DFT (PBEsol) run on α-cristobalite SiO2(101) surface with 4.9 single silanol groups per nm², band of the twist of CH2 bonded to C and Zn (mixed with the rock of CH3 bonded to C; one mode per cell) at the reacting site after the step Hf-O-H* + ZnEt2 → Hf-O-ZnEt* + C2H6 (earlier: HfCl4 binds at O-H and loses Cl as HCl, then H2O replaces the grafted group's Cl with OH, releasing HCl (three times)), simulation cell of 1.6 nm² (remark: not checked against measurements; another conformer than in r2SCAN+rVV10; the product may have lower forms) finished: IR intensity per cell with the field normal to the surface = 0.2 km/mol